First-principles data

r2SCAN+rVV10 run on perovskite SrHfO3 with 2 Bi substituting for Sr and 1 Sr vacancy per 8 formula units, most stable of the arrangements considered, mechanically free, symmetry Pm, pseudocubic a, b, c from shortest to longest (remark: not checked against measurements; includes local shifts around the defects) finished: mean polar displacement of Hf along a = 0.000 Å, mean polar displacement of Hf along b = 0.019 Å, mean polar displacement of Hf along c = 0.037 Å
DFT-PBEsol run on perovskite-type SrHfO3 in which zinc replaces 1 of the hafnium atoms and lanthanum replaces 2 of the strontium atoms in 8 formula units, minimum-energy configuration among those sampled, fully optimized, P1 symmetry, a ≤ b ≤ c in pseudocubic notation (remark: not checked against measurements; includes local shifts around the defects) finished: mean polar displacement of Hf along a = 0.004 Å, mean polar displacement of Hf along b = 0.010 Å, mean polar displacement of Hf along c = 0.011 Å, ionic polarization from formal charges = 4.7 μC/cm²